Calculated properties

compound  symmetry  system  method  remark  surface energy per unit area [J/m2]  experiment
K2SH2Se  Pm  (010) surface  r²SCAN+rVV10  -  0.3  -
zinc selenite (ZnSeO3)  Pbca  (100) surface  r²SCAN  -  0.3  -
V11HfO18  P1  (10-2) surface  r²SCAN  -  1.4  -
Hf15Sc13Nd2N30  C2/m  (001) surface  r²SCAN  -  2.6  -
Cs2AuH2  R-3m  (01-15) surface  r²SCAN+rVV10  perhaps lowered by a distortion  0.1  -
CdBe3S4  P21  (101) surface  r²SCAN+rVV10  -  0.7  -
Al2BeThYSi3  P3m1  (01-13) surface  r²SCAN  -  1.1  -
Au3In7  Im-3m  (100) surface  r²SCAN  -  0.5  -
Co2FeN3  Imm2  (031) surface  r²SCAN  -  1.4  -
RhNi4  I4/m  (101) surface  r²SCAN  -  2.5  -
In2MgSiP4  I-42m  (211) surface  r²SCAN+rVV10  -  1.0  -
ThSr2Si4O12  P4/nbm  (310) surface  PBEsol  may be polar  1.3  -
CuMnSe2  I-42d  (100) surface  r²SCAN  -  0.5  -
AlGaZnGeN4  P2_1  (10-1) surface  r²SCAN  -  2.0  -
RuSi2  C2/m  (10-1) surface  r²SCAN  -  1.7  -
silica (SiO2)  Im-3m  (110) surface  r²SCAN  -  1.2  SiO2 (phase not stated): mean surface energy = 0.287 J/m² (surface free energy in vacuo)
PdCoFe5V  P4/mmm  (100) surface  r²SCAN  -  2.3  -
Sr3Cl2F4  Amm2  (111) surface  r²SCAN+rVV10  -  0.5  -
ordered Ba0.5Sr0.5I2  P2_12_12_1  (211) surface  r²SCAN+rVV10  -  0.3  -
GaBiS3  Pm  (001) surface  r²SCAN+rVV10  -  0.1  -
HfMgGe3O9  R-3  (10-11) surface  r²SCAN  -  1.6  -
ZnMgTeSe  R3m  (01-18) surface  r²SCAN  -  0.4  -
Na3Ge3TaSi2O14  P1  (010) surface  r²SCAN  -  1.1  -
Zr14Hf5ScLiO39  P1  (010) surface  r²SCAN  -  1.3  -
Th2Ca2Ge3  I2_13  (110) surface  r²SCAN  -  1.1  -
Rh5Bi8  P-1  (10-1) surface  r²SCAN  -  0.6  -
(CO2)(TeF6)2  C2/m  (20-1) surface  r²SCAN+rVV10  -  0.1  -
CaCdSi2P4  Pc  (100) surface  r²SCAN  -  0.6  -
Cu2GeTeSe2  Cc  (13-1) surface  r²SCAN+rVV10  -  0.5  -
tetragonal AuCsI3 perovskite  -  (111) surface  r²SCAN+rVV10  -  0.3  -
BiBaTlTeO6  P4/nmm  (112) surface  r²SCAN+rVV10  -  0.8  -
Sn3PtPb2O12  P2/c  (010) surface  r²SCAN+rVV10  -  1.4  -